Calculated properties

[r2SCAN] L12 Ru3Nb (Pm-3m): SC transition temperature (mu star = 0.10) = 9.6 K, SC transition temperature (mu star = 0.16) = 5.7 K